Simulation summary

Compound & Space group & System & Functional & Conduction band minimum below the vacuum level [eV] \\
\hline
tetragonal In2GaAs2Sb & I-4m2, #119 & (100) slab, 4.3 Å thick film & vdW-DF2 & 4.45 \\